Relaxed structures from a DFT study of a recoiling N atom in BN; hexagonal BN structure, bonded to 3 B, 192-atom cell at 0 K, at r2SCAN+rVV10's lattice, 88° from pointing at a bonded neighbour, on a line that passes 0.2 Å from the B atom 3.2 Å ahead

They can include metastable forms, forms that only their symmetry keeps from distorting, and reference structures, such as a clean host or a free molecule. Many lattices were held, and may come from another functional. Learned potentials proposed many of the starting structures, and made any amorphous part.

A supercell after a recoil (96 B and 96 N atoms), relaxed in r2SCAN:
192
Lattice="0 0 12.9958 7.4954 8.6549 6.4979 -7.4954 8.6549 6.4979" pbc="T T T"
B -0.009 1.449 1.669
B 0.085 2.814 4.885
N -1.159 3.529 4.867
N 1.283 3.592 4.894
B -1.204 4.986 4.911
B 1.269 5.044 4.919
N 0.023 5.749 4.914
B -3.718 5.002 5.036
B 3.767 5.06 4.978
N -4.971 5.744 5.034
N -2.462 5.72 4.979
N 2.514 5.769 4.96
N 3.738 9.383 8.149
N 6.239 9.382 8.146
B 4.99 10.107 8.146
N 2.488 2.891 8.235
B 1.236 3.611 8.248
N 1.238 5.054 8.214
N 3.737 5.055 8.194
B -0.013 5.776 8.226
B 2.487 5.776 8.187
B 4.987 5.776 8.195
N -5.007 7.221 8.243
N -2.509 7.22 8.244
N -0.011 7.218 8.196
N 2.488 7.219 8.163
N 4.988 7.219 8.174
B -6.255 7.941 8.214
B -3.757 7.941 8.236
B -1.26 7.941 8.213
B 1.238 7.94 8.171
B 3.739 7.939 8.156
B 6.238 7.941 8.174
N -6.255 9.384 8.198
N -3.757 9.384 8.22
N -1.259 9.383 8.202
N 1.239 9.382 8.164
B -5.006 10.106 8.204
B -2.508 10.105 8.211
B -0.01 10.105 8.187
B 2.488 10.105 8.158
B -0.011 1.447 8.335
N -0.011 2.89 8.3
B -1.263 3.612 8.329
N -3.758 5.057 8.294
N -1.26 5.056 8.278
B -2.51 5.777 8.272
N -2.508 2.897 8.4
N 4.946 10.059 10.868
B 3.679 9.336 11.155
N 3.719 7.91 11.291
N 2.477 10.084 11.325
B 3.734 5.037 11.437
N 2.482 5.755 11.436
N 4.982 5.765 11.43
B 2.472 7.192 11.382
B 4.972 7.202 11.407
N 1.228 7.922 11.405
B 1.23 9.366 11.409
B -6.307 9.498 11.446
B -4.958 11.562 11.436
N 0.002 1.436 11.511
B -0.008 2.879 11.505
N -1.26 3.608 11.508
N 1.242 3.595 11.489
B 1.233 5.037 11.47
B -3.776 5.077 11.498
B -1.268 5.051 11.496
N -5.03 5.817 11.493
N -2.52 5.782 11.496
N -0.017 5.765 11.479
B -2.522 7.222 11.49
B -0.021 7.206 11.458
B -5.042 7.272 11.488
N -1.269 7.935 11.482
N 6.218 7.936 11.541
N -6.308 8.038 11.483
N -3.776 7.956 11.488
B -3.765 9.39 11.48
B -1.262 9.376 11.487
N -5.018 10.125 11.454
N -2.51 10.103 11.491
N -0.01 10.092 11.478
B -2.482 11.544 11.489
B 0.012 11.535 11.495
B 2.521 11.529 11.471
N 1.265 12.249 11.508
N -3.723 12.273 11.469
N -1.235 12.26 11.504
B -1.234 13.704 11.513
B 1.269 13.691 11.532
N -2.483 14.43 11.503
N 0.016 14.418 11.53
B 6.048 9.36 11.626
B 5.054 11.453 11.558
N 3.777 12.222 11.575
N 5.267 10.206 12.48
N -2.507 2.893 14.642
N -0.008 2.892 14.666
N 2.49 2.894 14.694
B -1.258 3.613 14.665
B 1.24 3.615 14.681
N -3.756 5.056 14.699
N -1.258 5.056 14.68
N 1.241 5.057 14.688
N 3.74 5.057 14.721
B -2.507 5.777 14.7
B -0.009 5.778 14.691
B 2.49 5.78 14.717
B 4.988 5.78 14.75
N -2.507 7.22 14.716
N -0.009 7.22 14.711
B -3.757 7.941 14.739
B -1.258 7.941 14.72
B 1.241 7.942 14.743
N -3.757 9.383 14.74
N -1.258 9.383 14.732
B -2.508 10.104 14.732
B -0.008 10.104 14.75
N -2.508 11.547 14.722
B -3.758 12.268 14.715
B -1.258 12.268 14.729
N -1.26 13.71 14.718
B -0.01 14.431 14.725
N -0.009 15.874 14.705
N -5.005 7.219 14.75
N 2.49 7.221 14.751
N 4.988 7.221 14.793
B -6.255 7.939 14.783
B 3.738 7.946 14.811
B 6.237 7.943 14.828
N -6.254 9.383 14.79
N 1.24 9.383 14.768
B -5.007 10.104 14.755
B 2.492 10.103 14.822
N -0.009 11.547 14.752
N 2.49 11.547 14.807
B 1.242 12.267 14.768
B 3.741 12.268 14.83
N 1.239 13.711 14.754
B 2.489 14.432 14.759
N 3.733 9.38 14.885
N 6.241 9.382 14.892
B 4.984 10.104 14.857
B 0.012 7.197 17.947
B -4.979 7.188 18.016
B -2.476 7.171 17.979
B 2.507 7.214 17.973
B 5.006 7.218 18.004
N -6.232 7.919 18.018
N -3.728 7.906 18.002
N -1.238 7.915 17.962
N 1.255 7.929 17.968
N 3.753 7.938 17.996
N 6.255 7.934 18.013
B -6.241 9.363 18.007
B -3.739 9.353 17.992
B -1.245 9.363 17.973
B 1.249 9.376 17.98
B 3.746 9.383 17.996
B 6.245 9.378 18.008
N -4.991 10.081 17.995
N -2.495 10.085 17.978
N -0.001 10.097 17.978
N 2.494 10.106 17.993
N 4.993 10.105 18.006
B -5.001 11.525 17.979
B -2.501 11.531 17.969
B -0.006 11.544 17.98
B 2.487 11.553 17.992
B 4.983 11.551 18.002
N -3.753 12.25 17.959
N -1.256 12.264 17.972
N 1.237 12.279 17.985
N 3.731 12.283 17.998
B -1.26 13.71 17.966
B 1.23 13.727 17.985
N -0.018 14.453 17.984
B -0.033 15.902 18.01
N -2.507 11.548 21.207
N -0.009 11.547 21.198
N 2.49 11.547 21.17
B -3.756 12.27 21.203
B -1.257 12.27 21.215
B 1.241 12.268 21.199
B 3.741 12.268 21.169
N -1.258 13.712 21.24
N 1.241 13.71 21.227
B 2.491 14.431 21.227
B -0.008 14.432 21.254
N -0.008 15.874 21.291
B 0.011 15.862 24.519

A supercell after a recoil (96 B and 96 N atoms), relaxed in r2SCAN:
192
Lattice="0 0 12.9958 7.4954 8.6549 6.4979 -7.4954 8.6549 6.4979" pbc="T T T"
B -0.013 1.447 1.622
B -3.719 5.003 4.943
B 3.767 5.059 5.007
N -4.972 5.745 4.951
N -2.462 5.721 4.999
N 2.514 5.768 5.018
B 0.083 2.815 5.084
N -1.16 3.53 5.1
N 1.283 3.591 5.079
B -1.204 4.987 5.062
B 1.269 5.043 5.055
N 0.023 5.749 5.058
B 3.737 7.944 8.144
B 6.236 7.942 8.125
N 3.731 9.379 8.073
N 6.239 9.381 8.062
B 2.49 10.101 8.141
B 4.982 10.103 8.099
N 3.74 5.056 8.234
B 2.49 5.778 8.236
B 4.989 5.779 8.203
N -5.007 7.219 8.214
N 2.488 7.218 8.202
N 4.987 7.22 8.158
B -6.256 7.94 8.177
B -3.758 7.94 8.229
B -1.259 7.94 8.248
B 1.24 7.94 8.217
N -6.256 9.383 8.168
N -3.758 9.383 8.23
N -1.26 9.382 8.24
N 1.238 9.382 8.196
B -5.008 10.104 8.207
B -2.508 10.103 8.239
B -0.01 10.103 8.221
B -0.009 1.449 8.289
N -2.506 2.893 8.312
N -0.008 2.892 8.286
N 2.491 2.893 8.262
B -1.259 3.613 8.288
B 1.241 3.614 8.273
N -3.757 5.056 8.262
N -1.258 5.056 8.277
N 1.241 5.056 8.265
B -2.508 5.777 8.262
B -0.01 5.777 8.266
N -2.509 7.22 8.251
N -0.01 7.219 8.252
N 5.265 10.211 10.482
B 6.051 9.362 11.33
N 0.002 1.438 11.447
N 6.219 7.936 11.409
B 5.054 11.455 11.404
N 3.777 12.223 11.397
B -0.009 2.88 11.453
N -1.26 3.61 11.452
N 1.242 3.596 11.467
B 1.234 5.038 11.488
B 3.735 5.037 11.516
B -3.777 5.076 11.469
B -1.268 5.052 11.469
N -5.03 5.817 11.473
N -2.52 5.783 11.472
N -0.017 5.766 11.486
N 2.482 5.756 11.518
N 4.982 5.766 11.521
B -2.522 7.223 11.485
B -0.02 7.207 11.513
B 4.973 7.203 11.544
B -5.042 7.271 11.483
N -1.269 7.935 11.497
N -6.308 8.036 11.483
N -3.776 7.956 11.49
B -3.765 9.389 11.503
B -1.261 9.376 11.498
B -6.307 9.496 11.521
N -5.019 10.124 11.524
N -2.509 10.103 11.498
N -0.01 10.092 11.507
B -2.481 11.544 11.499
B 0.013 11.535 11.494
B 2.522 11.529 11.505
B -4.959 11.561 11.541
N 1.265 12.249 11.479
N -3.723 12.272 11.517
N -1.234 12.26 11.487
B -1.234 13.704 11.473
B 1.268 13.691 11.454
N -2.483 14.43 11.479
N 0.016 14.419 11.455
B 2.473 7.193 11.576
N 1.229 7.923 11.562
B 1.232 9.366 11.564
N 2.479 10.084 11.643
N 3.72 7.91 11.664
B 3.683 9.336 11.807
N 4.95 10.057 12.094
N -2.509 2.895 14.559
B -1.263 3.611 14.625
N -0.011 2.89 14.651
N 2.488 2.892 14.724
B 1.237 3.611 14.705
N -3.758 5.056 14.666
N -1.26 5.055 14.678
N 1.238 5.054 14.736
B -2.51 5.776 14.687
B -0.013 5.775 14.727
N -5.006 7.219 14.718
N -2.508 7.22 14.719
B -6.254 7.94 14.745
B -3.757 7.94 14.727
B -1.259 7.94 14.746
N -3.756 9.383 14.742
B -2.506 10.104 14.748
N -2.506 11.547 14.744
B -3.754 12.27 14.748
B -1.257 12.269 14.736
N -1.257 13.711 14.71
N 1.24 13.711 14.726
B -0.008 14.433 14.697
B 2.49 14.431 14.729
N -0.009 15.874 14.662
N 3.738 5.055 14.764
B 2.487 5.775 14.766
B 4.988 5.776 14.766
N -0.01 7.218 14.758
N 2.489 7.218 14.79
N 4.989 7.219 14.782
B 1.239 7.939 14.783
B 3.739 7.939 14.796
B 6.239 7.942 14.782
N -6.254 9.383 14.762
N -1.257 9.383 14.755
N 1.24 9.382 14.788
N 3.739 9.382 14.801
N 6.24 9.382 14.806
B -5.005 10.105 14.756
B -0.008 10.105 14.768
B 2.489 10.105 14.794
B 4.991 10.106 14.806
N -0.008 11.547 14.752
N 2.49 11.547 14.78
B 1.242 12.269 14.752
B 3.74 12.268 14.783
B 6.245 9.379 17.948
N 4.993 10.105 17.947
B -0.033 15.902 17.944
B -4.98 7.189 17.957
B -2.476 7.172 17.992
B 0.012 7.197 18.019
B 2.507 7.213 17.99
B 5.006 7.218 17.964
N -6.232 7.92 17.951
N -3.728 7.906 17.971
N -1.238 7.915 18.008
N 1.256 7.929 17.994
N 3.754 7.938 17.964
N 6.255 7.934 17.952
B -6.241 9.364 17.954
B -3.739 9.354 17.976
B -1.245 9.363 17.995
B 1.25 9.376 17.982
B 3.746 9.383 17.96
N -4.991 10.082 17.965
N -2.495 10.086 17.988
N -0.001 10.097 17.988
N 2.494 10.106 17.964
B -5.001 11.526 17.974
B -2.501 11.532 17.989
B -0.006 11.544 17.982
B 2.486 11.553 17.965
B 4.983 11.551 17.953
N -3.753 12.251 17.993
N -1.255 12.265 17.984
N 1.237 12.279 17.974
N 3.73 12.283 17.959
B -1.259 13.71 17.985
B 1.229 13.728 17.972
N -0.017 14.453 17.97
B 3.74 12.266 21.127
N -2.509 11.546 21.241
N -0.01 11.546 21.216
N 2.489 11.545 21.152
B -3.758 12.267 21.244
B -1.258 12.267 21.235
B 1.242 12.265 21.195
N -1.259 13.71 21.246
N 1.24 13.709 21.206
B -0.009 14.431 21.235
B 2.489 14.43 21.197
N -0.008 15.874 21.249
B 0.011 15.862 24.448
